First-principles data

K6BiSbO8 (space group P2) was studied in GGA-PBEsol, where its average distance from the K site to its first coordination shell equals 2.750 angstrom.

Within GGA-PBEsol, K₂H₂OS (space group Pm) is found to have an average distance from the K site to its first coordination shell of 3.042 angstrom.